DFT results

compound & space group & system & method & density of states within about 0.2 eV of the Fermi energy [states/eV per atom] \\
\hline
SrHg$_2$Ga$_2$ & P4/nmm & lattice parameters set to SrAu$_2$Ga$_2$ values & LDA & 0.365 \\